First-principles data

Compound, System, Functional, Shortest P-Br distance (center to ligand) [Å], Longest P-Br distance (center to ligand) [Å], Smallest Br-P-Br angle [degrees], Largest Br-P-Br angle [degrees]
gaseous PBr3⁻, "doublet, anion of: phosphorus tribromide", ωB97X-D3(BJ), 2.229, 2.501, 93, 160